Calculated properties

Calculations on P substituting for Ir at the metastable form of the coincidence interface of IrAl(110) with O-terminated α-quartz SiO2(0001) (most favorable segregation site, 1 solute per 1.27 nm², supercell with 10:6 surface cells, rotation angle 0°, in-plane strains in SiO2 of 1.4% and -0.6%) with r²SCAN (remark: an idealized interface, with no sites tried inside the SiO2; the partner has distorted; the clean interface may be only metastable; the host has moments that may be an artifact) yield a r_min(P–Ir) measured from the solute of 2.42 Å, a r_min(P–Al) measured from the solute of 2.96 Å, a net atomic charge of the P solute (Bader) of -0.04 e and a site volume of the P solute from Voronoi tessellation of 17.4 Å^3.